{"formula": "cubic inverse perovskite Sr3SiO", "xc": "SevenNet-l3i5 (machine-learned potential)", "shear modulus (Hill average) [GPa]": 24.85, "Young's modulus (Hill average) [GPa]": 62.18, "elastic constant C11 [GPa]": 78.87, "elastic constant C12 [GPa]": 23.06, "elastic constant C44 [GPa]": 23.00, "Poisson's ratio (Hill average)": 0.251}
{"formula": "Ag2ZnGeS2Te2", "sg": "Fmm2, #42", "xc": "GGA-PBEsol", "shear modulus (Hill average) [GPa]": 12.47, "Young's modulus (Hill average) [GPa]": 34.86, "Poisson's ratio (Hill average)": 0.398, "longitudinal speed of sound in a polycrystal [km/s]": 3.628, "transverse speed of sound in a polycrystal [km/s]": 1.494, "elastic Debye temperature [K]": 172.2}
{"formula": "Ca4PdPtAu2P4", "sg": "Imm2, #44", "xc": "PET-OMat-S (machine-learned potential)", "shear modulus (Hill average) [GPa]": 31.01, "Young's modulus (Hill average) [GPa]": 81.88, "highest zone-centre vibration of the computed cell [cm⁻¹]": 340.7, "energy of mixing from Ca2PdAuP2 and Ca2PtAuP2 in the P-6m2 structure [meV/atom]": -1.294, "Poisson's ratio (Hill average)": 0.320, "longitudinal speed of sound in a polycrystal [km/s]": 4.239}
{"formula": "ThTl2F6", "sg": "P-62m, #189", "xc": "SevenNet-l3i5 (machine-learned potential)", "shear modulus (Hill average) [GPa]": 10.03, "Young's modulus (Hill average) [GPa]": 27.94, "elastic constant C11 [GPa]": 53.41, "elastic constant C12 [GPa]": 43.32, "elastic constant C13 [GPa]": 24.12, "elastic constant C33 [GPa]": 104.6}